{"compound": "MgZnSnO4", "space_group": "Imma", "system": "neutral Mg-on-Sn antisite, 28-atom cell, from the pure elements", "method": "DFT-PBEsol", "remark": "doubtful", "formation energy E_f [eV]": 1.24}
{"compound": "(0 0 1)-oriented NiCo3 surface", "space_group": "Pmmn", "system": "12.8 Å thin film", "method": "DFT-HSE06", "remark": "doubtful: the run may have ended in a false, metastable or unconverged electronic or spin state", "density of states within about 0.2 eV of the Fermi energy [states/eV per atom]": 0.230, "spin polarisation in the vicinity of the Fermi level [%]": -0.88, "maximum local spin moment [μ_B]": 2.129}
{"compound": "(0 1 0)-oriented WVTaSi6 surface", "space_group": "Fmm2", "system": "11.9 Å thin film", "method": "DFT-HSE06", "calculated band gap [eV]": 0.00}
{"compound": "W2Se3Te", "space_group": "P-6m2", "system": "neutral W vacancy (site 1 of 3), 36-atom cell", "method": "TM", "remark": "doubtful: the moment doesn't fit the electron count, so bands are partly filled on this k-mesh", "total magnetization of the cell [μ_B]": 0.692, "maximum local spin moment [μ_B]": 0.057}
{"compound": "Ta2NbZrGe2", "space_group": "P4mm", "method": "DFT-r2SCAN", "a [Å]": 3.808, "unit cell dimension c [Å]": 7.414, "density ρ [g/cm³]": 10.68, "average nearest-neighbor distance [Å]": 2.725, "mean Ge–neighbor distance (9 nearest neighbors) [Å]": 2.765}
{"compound": "AlCoIrTi", "space_group": "P4mm", "system": "copper incorporated on the iridium sublattice, 1/8 substitution", "method": "DFT-HSE06", "density of states within about 0.4 eV of the Fermi energy [states/eV per atom]": 0.326}
{"compound": "InMoCr4V6", "space_group": "Immm", "method": "HSE12s", "calculated band gap [eV]": 0.00}
{"compound": "Sc5TiAs6", "space_group": "C2/m", "method": "BEEF-vdW", "density of states within about 0.4 eV of the Fermi energy [states/eV per atom]": 0.325}
{"compound": "MoIr7", "space_group": "Fm-3m", "system": "neutral Mo-on-Ir antisite (next to 12 Ir), 32-atom cell, Ir-rich", "method": "MACE-MPA-0 (machine-learned potential)", "formation energy E_f [eV]": -0.29}
{"compound": "Hg4Cd3STe6", "space_group": "Cm", "method": "optPBE-vdW", "calculated band gap [eV]": 0.00}
{"compound": "Y2MgN", "space_group": "P6_3/mmc", "system": "neutral yttrium-on-magnesium antisite, 32-atom simulation cell, with respect to the elemental phases", "method": "optB88-vdW", "remark": "doubtful: it includes the strain energy of another functional's geometry", "formation energy E_f [eV]": 0.03}
{"compound": "InHfSc2", "space_group": "P4/mmm", "method": "PET-OMat-S (machine-learned potential)", "formation energy [eV atom⁻¹]": -0.23}
{"compound": "Ir5NbTa3", "space_group": "Imm2", "method": "DFT-HSE06", "calculated band gap [eV]": 0.00}
{"compound": "Al2MgGeN4", "space_group": "Pm", "system": "sulfur incorporated on the nitrogen sublattice (next to 1 Al, 1 Ge and 2 Mg), 1/16 substitution", "method": "optB88-vdW", "remark": "doubtful: it includes the strain energy of another functional's geometry", "substitution energy E_sub [eV]": 2.55}
{"compound": "W3Se2Te4", "space_group": "P-6m2", "system": "iodine incorporated on the selenium sublattice, 1/8 substitution", "method": "DFT (LDA)", "remark": "doubtful", "total magnetization of the cell [μ_B]": 0.002, "maximum local spin moment [μ_B]": 0.000}
{"compound": "PtNi2Al3", "space_group": "Pmmm", "system": "Si substituting for Al (next to 6 Al, 6 Ni and 2 Pt), 1 in 12", "method": "DFT-HSE06", "density of states within about 0.4 eV of the Fermi energy [states/eV per atom]": 0.282}